Calculated properties

According to hybrid DFT (HSE06), ordered GaP0.25Sb0.75 (P-43m) (remark: doubtful: it includes the strain energy of another functional's geometry) has a heat of formation of -0.3 eV per atom.

According to DFT (PBEsol), Mg2Ge2Sb3As (C2) has a heat of formation of -0.1 eV per atom.

At the DFT (PBEsol) level, TiRh2Al3 (P4/mmm) shows a heat of formation of -0.9 eV per atom.

When BaTiO3 (α) is measured, the formation enthalpy is -3.424 eV/atom (298 K). At the r²SCAN+D3(BJ)-ATM level, BTO (C2/m) shows a heat of formation of -3.3 eV per atom.